DFT results

When the WBr₅·HN(CH₃)₂ adduct preceding gas-phase protolysis to W(N(CH₃)₂)Br₄ and HBr (total electron spin 1/2) is calculated with ωB97X-D3(BJ), the H-Br distance (bond that the reaction forms) is 2.74 Å and the H-Br Mayer bond order (bond that the reaction forms) is 0.00.
We ran ωB97X-D3(BJ) on the first-order saddle point on the gas-phase protolysis pathway from TaBr₃Cl₂ + HCl to TaBr₂Cl₃ + HBr (on the singlet potential energy surface) and found that its H-Br distance (forming bond) is 1.66 Å and its H-Br Mayer bond order (forming bond) is 0.51.
We ran ωB97X-D3(BJ) on the first-order saddle point on the gas-phase protolysis pathway from BBr₃ + CH₃SH to BBr₂SCH₃ + HBr (on the singlet potential energy surface) and found that its H-Br distance (forming bond) is 1.67 Å and its H-Br Mayer bond order (forming bond) is 0.51.
When the transition state of the gas-phase protolysis MoBr4 + HCOOH → Mo(HCOO)Br3 + HBr (triplet path) is calculated with ωB97X-D3(BJ), the H-Br distance (forming bond) is 1.43 Å and the H-Br Mayer bond order (forming bond) is 0.93.